Computed values

the reaction SiH3N(CH3)2* → N(CH3)2* + SiH3* on Si-terminated MnP-type RhSi(011) (axes b < a < c) precovered with 3.8 N(CH3)2 per nm² (surface cell area 1.58 nm²) was studied in optB88-vdW//rev-vdW-DF2 (remark: the same calculation in rev-vdW-DF2 missed its lab check on clean surfaces' barriers; the layer rearranges into a higher form than its reference, and a lower one may exist; any barrier to entering the layer is left out; only an estimate, as no saddle converged), where its energy of the transition state relative to the gas-phase reactant equals -0.15 eV.

the aqueous-phase OH⁻ + Ge(OGeH3)(GeH3)2-GeH3 step cleaving the Ge-Ge bond (cluster representation of germanium with native oxide) (3 additional explicit water molecules, 1 M etchant, direct pathway without adduct formation) was studied in ωB97M-V/C-PCM//B3LYP-D4 (remark: this method missed its lab check; no saddle was found, so a constrained structure stands in for it), where its Gibbs energy of the first transition state relative to the separated reactants (Ge-O forms and Ge-Ge breaks, 25 °C) equals 70.4 kJ/mol.